Compound, Space group, Case, Functional, Remark, Result
Ca2Rh3AgO8, "R3m, rhombohedral", "neutral point defect V_O (next to 1 Ca, 3 O and 3 Rh), pure-element reservoirs, 56-atom supercell", r2SCAN, -, E_f 3.36 eV
MoSSe, "Pnnm, orthorhombic", "2D sheet, 1 layer thick", rVV10, -, electron affinity 4.20 eV
Bf-titanium monoboride(1 0 0), -, t_film = 8.1 Å, PET-MAD-S 1.6 (machine-learned potential), -, surface formation energy 3.66 J/m²
Pb3SSeTe(1 0 0), "C2/m, monoclinic", t_film = 13.0 Å, HISS, -, computed energy band gap 1.25 eV
SrRhBi, P21/m, -, r2SCAN, -, cell length a 5.733 Å; unit-cell edge length b 4.590 Å; lattice parameter c 7.124 Å; crystal density 7.339 g/cm^3; average distance from each atom to its closest neighbor 2.794 Å; angle β between the conventional lattice vectors a and c 105.4 degrees
La2CuO4, Cmce, "Sr substituting for La, 1 in 8", r2SCAN+SOC, doubtful: it includes the strain energy of another functional's geometry, ΔE_sub 2.07 eV
Rh2Ni2AsP, "P4mm, tetragonal", "point defect Ir_Rh (next to 1 P), substituted fraction x = 1/8", rVV10, -, ΔE_sub 0.85 eV
Cs2LiTlCl6, "Fm-3m, cubic", "point defect Na_Li, substituted fraction x = 1/4", HSE06, doubtful: it includes the strain energy of another functional's geometry, ΔE_sub -0.04 eV
Ti3PdAl2, -, "(100) surface slab, thickness ≈ 10 Å, indexed as {110} in the underlying tetragonal cell, In substituted for the outermost Al", r2SCAN, doubtful, total magnetic moment per atom 0.29 Bohr magnetons per atom
K4IrO4, C2/m, -, vdW-DF, -, largest single-site spin moment (m_max) 1.562 Bohr magnetons
strontium dithionate, -, "point defect Cl_S in a sheet, with 25% chlorine", HISS, doubtful, ionization potential 8.24 eV
CaPdZnGa(11-20), "R3m, rhombohedral", t_film = 6.5 Å, HSE06, doubtful: it includes the strain energy of another functional's geometry, surface formation energy 0.94 J/m²